Within HSE12s, triclinic KGaGeBrCl5 (space group P1) is found to have a theoretical smallest direct gap of 4.069 eV.